Calculated properties

| formula | symmetry | system | method | remark | result |
|---|---|---|---|---|---|
| otherwise clean Si(001)-2×1 with one C atom in the nearest top site of the same kind that isn't bonded to the site | - | reaction SiH2Cl* → SiH2* + Cl* (decomposition of an adsorbed fragment; the group's Cl moves to a surface Si atom that is three or more bonds from its site, and its Si atom bonds to a surface Si atom that is two bonds from its site) at the two atoms of one dimer (Si-SiH2Cl and Si-Cl), 2.36 nm² surface cell | HSE06-D3(BJ)//r2SCAN+rVV10 | not checked against measurements; a state with two lone dangling bonds may have a lower, spin-polarized form; the reference surface relaxed to a lower form | reaction energy -0.41 eV |
| a-GaZnO (Ga:Zn = 1:1) | - | O atom (bonded to 2 Ga and 1 Zn; 3.57 Å from the defect) at interstitial H (charge -1; as a hydroxyl; nearest metals Zn at 2.2 Å, Zn at 2.3 Å, Ga at 2.4 Å, Ga at 2.5 Å and Zn at 2.6 Å) | r2SCAN | not checked against measurements; a learned potential made the glass; metals trap two of the electrons; includes a lasting rearrangement of the glass; without the cell's charged background, about 0.2 eV higher per unit of positive charge; with the core hole its sign may differ | initial-state O 1s core-level binding energy shift relative to the O average in the defect-free film -0.07 eV; initial-state oxygen 1s core-electron binding energy minus that of the same atom without the defect -0.10 eV |
| (111)-oriented TiN with one NH on every N site of the next growth layer | - | Hf atom (bonded to 4 Cl, and to 2 N of the surface) of intact adsorbed HfCl4, adsorbed at a surface density of 1.08 × 10¹⁴ per cm² | RPBE ΔSCF on r2SCAN+rVV10 geometries | its lab check passed, but had no case like this; an idealized termination; its calibration, in a metal, may not carry over; less sure for a transition metal in a compound | E_B(Hf 4f7/2) (E_F = 0, calibrated to one experimental line) 16.37 eV |
| zinc-blende GaP | No. 216 | Li_Ga, charge -1, spin 1/2, about C3v symmetry, nucleus: P with 4 Ga at 2.36 to 2.38 Å, 3.75 Å from the atom with the most spin, mean of 3 alike | PBEsol on HSE06 geometries | the isotropic part lacks core polarization; in a test radical the isotropic part was over 25% off the all-electron value | isotropic ³¹P hyperfine coupling constant 20.5 MHz; ³¹P dipolar HFC A_dip (A∥ = A_iso + 2A_dip) 16.6 MHz |
| a shorted capacitor of polar (Pca21) ZrO2 (111) between Re(0001) electrodes | - | 6 cation planes thick, hcp Re strained to fit the film, abrupt single-domain model, polarization counted from cubic fluorite | TASK on r2SCAN+rVV10 geometries | not checked against measurements | internal electric field along the film normal (positive along the polarization) -1.7 MV/cm |
| β-Si₃N₄(0001) with 6.0 NH₂/nm² and 6.0 NH/nm² | - | band of the twist of NH2 bonded to two Si (mixed with the Mo-N stretch of N bonded to Mo and Si; one mode per cell) at the reacting site after the step N-H* + MoF6 → N-MoF5* + HF, cell area 1.5 nm² | rev-vdW-DF2 | such values missed their lab check in r2SCAN+rVV10; other bonds also changed, which the equation doesn't show; the product may have lower forms | harmonic frequency ω 1125 cm⁻¹ |
| α-cristobalite SiO2(101) with 4.9 single silanols per nm² | - | reaction O-InEt2* + O3 → O-InEt(OOOEt)* (oxidant's insertion; following O-H* + InEt3 → O-InEt2* + C2H6; the grafted In is bonded to one O and one OH of the surface), 1.63 nm² cell | ωB97M-V//r2SCAN+rVV10 | not checked against measurements; an electron probably moves on adsorption; the surface has already gained unpaired spins | adsorption energy of the reactant before it reacts (negative values mean binding) -0.97 eV |
| a-GaZnO (Ga:Zn = 2:1) | - | O atom (bonded to 2 Ga and 1 Zn; 3.46 Å from the defect) at an O vacancy with one H 3.4 Å away (charge +1; as H on metal; the missing O was bonded to 2 Ga and 1 Zn; the metals nearest to the vacant site are Ga at 1.7 Å, Ga at 2.0 Å, Zn at 2.1 Å, Ga at 3.3 Å and Zn at 3.4 Å) | r2SCAN | such values missed their lab check; a learned potential made the glass | NQCC C_Q for ¹⁷O 5.53 MHz; electric field gradient asymmetry parameter 0.48 |
| β2(2×4) reconstruction of otherwise bare GaAs(001) | - | reaction PH2* + H* → PH* + H2(g) (elimination from an adsorbed fragment; the group's H leaves with the other site's H) at a threefold atom at the trench's edge and the dimer atom that it bears (Ga-PH2 and As-H), 2.55 nm² surface cell | rev-vdW-DF2//r2SCAN+rVV10 | not checked against measurements | reaction energy to separated products at the most favorable site found 0.62 eV |
| the reaction Mo(N(CH3)2)4(NH3)* → Mo(N(CH3)2)4(NH2)* + H* on Mo/N-terminated β-Mo2N(001) | - | - | r2SCAN+rVV10//rev-vdW-DF2 | the same calculation in rev-vdW-DF2 missed its lab check; may include the slab's own magnetism; the barrier may be far too high, as the path may not begin at the reactant's lowest pose; only an estimate, as no saddle converged | forward activation barrier from the adsorbed reactant 0.45 eV |
| O-vacancy defect near the interface between HfO₂ and Ge(001) | - | 0.4 Å into the amorphous HfO2 from interface 1, the upper (001) face of Ge against HfO2, total charge 0, reaction: the O vacancy + H2 → 2 H on its cations | HISS | one path at one site in one model; the bonds that change differ from those named; not checked against measurements | initial-state energy on the reaction path, measured from the bare neutral site and isolated H₂ 0.09 eV; apparent reaction barrier measured from the isolated neutral site and gaseous H₂ 1.82 eV; energy change from the isolated neutral site and gaseous H₂ to the final state -0.35 eV |
| perovskite SrTiO3 with 2 Ba for Sr and 2 Hf for Ti in 8 formula units | - | one quasi-random cell, stress-free, space group Cc | HSE06 on r2SCAN+rVV10 geometries | not checked against measurements | calculated bandgap 3.87 eV |